DFT results

amorphous GaZnO_x (Ga/Zn = 2/1), Ga atom (bonded to 4 O; 3.94 Å from the defect) at interstitial H (charge +1; as a hydroxyl; nearest metals Ga at 2.5 Å, Ga at 2.6 Å, Ga at 2.7 Å, Zn at 2.9 Å and Ga at 2.9 Å) by LAK on r2SCAN geometries (remark: such values missed their lab check; a learned potential made the glass; includes a lasting rearrangement of the glass) => ⁷¹Ga C_Q -8.9 MHz
monoclinic hafnium dioxide, vacancy on the O sublattice next to a N dopant on an O site, on the O site with 3 Hf neighbours at a mean 2.08 Å and the O site with 3 Hf neighbours at a mean 2.08 Å, net spin 1 μB at charge +2 and 0 μB at charge +1, in a metastable form at charge +1 by HSE06 (remark: one charge is never the lowest (negative U); such values missed their lab check) => photoluminescence linewidth at 0 K for recombination of a conduction-band electron with the defect in charge state +2 0.52 eV